Computed values

r2SCAN meta-GGA gives CsKAgNbS$_4$ (C2/c, No. 15) (gap: HSE06, wavelength: 589, thickness: 500) a calculated Kane energy at the minimum direct band gap of 0.20 eV. r2SCAN+rVV10 gives CdPdSn2O6 (Cmmm) (gap: HSE06, wavelength: 589, thickness: 500) a calculated Kane energy at the minimum direct band gap of 0.00 eV. r2SCAN meta-GGA predicts that LiCuP$_2$N$_4$ (I-4, No. 82) (gap: HSE06, wavelength: 589, thickness: 500) has a calculated Kane energy at the minimum direct band gap of 0.00 eV. r2SCAN meta-GGA predicts that B$_2$SeS (R3m, No. 160) (gap: HSE06, wavelength: 589, thickness: 500) has a calculated Kane energy at the minimum direct band gap of 1.63 eV. r2SCAN meta-GGA predicts that Mg$_2$SeS (Pnma, No. 62) (gap: HSE06, wavelength: 589, thickness: 500) has a calculated Kane energy at the minimum direct band gap of 3.14 eV. r2SCAN meta-GGA gives wadsleyite (Mg$_2$SiO$_4$) (gap: HSE06, wavelength: 589, thickness: 500) a calculated Kane energy at the minimum direct band gap of 0.72 eV. r2SCAN meta-GGA gives Gd$_8$Si$_4$O$_{19}$ (P1, No. 1) (gap: HSE06, wavelength: 589, thickness: 500) a calculated Kane energy at the minimum direct band gap of 0.04 eV. r2SCAN+U predicts that Zn2Fe3RhO8 (R-3m) (gap: HSE06, wavelength: 589, thickness: 500) has a calculated Kane energy at the minimum direct band gap of 0.08 eV. r2SCAN meta-GGA gives MgZnO$_2$ (I4$_1$/amd, No. 141) (gap: G0W0, wavelength: 589, thickness: 500) a calculated Kane energy at the minimum direct band gap of 10.97 eV. r2SCAN meta-GGA predicts that Li11CuZr4Nb4Te8O48 (P1) (gap: HSE06, wavelength: 589, thickness: 500) has a calculated Kane energy at the minimum direct band gap of 0.01 eV. r2SCAN meta-GGA gives Ba7Sr6Hg(O2)14 (P-1) (gap: HSE06, wavelength: 589, thickness: 500) a calculated Kane energy at the minimum direct band gap of 0.00 eV. r2SCAN+rVV10 gives RbSbS$_3$ (P2$_1$, No. 4) (gap: HSE06, wavelength: 589, thickness: 500) a calculated Kane energy at the minimum direct band gap of 0.01 eV.